DFT results

crystal	space group	case	method	remark	result
wurtzite GaN	-	Zn-Zn pair (Zn_Ga–Zn_Ga), charge 0, spin 1, about Cs symmetry, nucleus: N with 3 Ga at 1.92 to 1.94 Å and 1 Zn at 2.02 Å, 3.21 Å from the atom with the most spin, mean of 2 alike	hybrid DFT (HSE06)	probably depends on the cell's size	isotropic hyperfine parameter A_iso of ¹⁴N 4.79 MHz; ¹⁴N anisotropic hyperfine constant b (A∥ = a + 2b) 2.90 MHz; Voronoi atomic spin population ρ 0.142 electrons; atomic s spin population ρs (PAW sphere) 0.005 electrons; net p-electron spin within the atom's projector augmented-wave sphere 0.103 electrons
cubic BN	-	substitutional Mg impurity at the B site (Mg_B), charge +1, spin 1, about C3v symmetry, nucleus: N with 4 B at 1.55 to 1.57 Å, 2.37 Å from the atom with the most spin, mean of 6 alike	PBEsol on HSE06 geometries	probably depends on the cell's size	isotropic hyperfine parameter A_iso of ¹⁴N 1.07 MHz; ¹⁴N anisotropic hyperfine constant b (A∥ = a + 2b) 1.30 MHz; CQ(¹⁴N) 0.21 MHz; Voronoi atomic spin population ρ 0.046 electrons
wurtzite AlN	-	substitutional Co impurity at the Al site (Co_Al), charge 0, spin 2, about Cs symmetry, nucleus: N with 3 Al at 1.88 to 1.91 Å and 1 Co at 1.93 Å, 1.93 Å from the atom with the most spin, mean of 3 alike	PBEsol on HSE06 geometries	not a gapped ground state in this method	isotropic hyperfine parameter A_iso of ¹⁴N 4.41 MHz; ¹⁴N anisotropic hyperfine constant b (A∥ = a + 2b) 1.37 MHz; CQ(¹⁴N) 0.69 MHz; Voronoi atomic spin population ρ 0.234 electrons
HfO2	Pca21	N on O's site next to Sc on Hf's site, charge +1, spin 1/2, on the O site with 3 Hf at a mean 2.10 Å, about C1 symmetry, nucleus: N with 1 O at 1.39 Å, 1 Sc at 2.08 Å and 1 Hf at 2.19 Å, part of the defect and with the most spin	r2SCAN on HSE06 geometries	the electron may be partly the host's own; in a test radical the isotropic part was over 25% off the all-electron value	isotropic hyperfine parameter A_iso of ¹⁴N 54.4 MHz; ¹⁴N anisotropic hyperfine constant b (A∥ = a + 2b) 40.2 MHz
beta-Si₃N₄	P6₃/m	substitutional Sc impurity at the Si site (Sc_Si), charge 0, spin 1/2, about Cs symmetry, nucleus: N with 2 Si at 1.74 Å and 1 Sc at 2.06 Å, with the most spin	hybrid DFT (HSE06)	-	isotropic hyperfine parameter A_iso of ¹⁴N 22.1 MHz; ¹⁴N anisotropic hyperfine constant b (A∥ = a + 2b) 33.4 MHz; CQ(¹⁴N) 4.61 MHz; asymmetry parameter of the electric-field-gradient (EFG) tensor 0.73; Voronoi atomic spin population ρ 0.681 electrons; atomic s spin population ρs (PAW sphere) 0.017 electrons
orthorhombic Si₂N₂O	Cmc2₁	substitutional vanadium impurity at the Si site, charge -2, spin 3/2, about C1 symmetry, nucleus: N with 2 Si at 1.65 Å and 1 V at 2.05 Å, 2.05 Å from the atom with the most spin	DD-PBE0 on HSE06 geometries	-	isotropic hyperfine parameter A_iso of ¹⁴N -3.16 MHz; ¹⁴N anisotropic hyperfine constant b (A∥ = a + 2b) 0.28 MHz; CQ(¹⁴N) 1.32 MHz; Voronoi atomic spin population ρ 0.056 electrons